{"formula": "monoclinic Hf5TiN6", "sg": "C2/m, monoclinic", "xc": "r2SCAN meta-GGA", "bulk elastic modulus [GPa]": 278}
{"formula": "cubic GeSi64", "sg": "P-43m, cubic", "xc": "r2SCAN meta-GGA", "mean Bader charge on germanium atoms [e]": 0.14, "mean Bader charge on silicon atoms [e]": 0.00}